Computed values

Q: What does r²SCAN give for the (1 2 0) face of Li₂CdSiS₄ in Pmn2₁?
A: The surface energy is 0.33 J/m².

Task: estimate the an optimally tuned hybrid with spin-orbit coupling result for Ba₂ZnSi₂O₇ in C2/c.
Answer: computed band gap 7.50 eV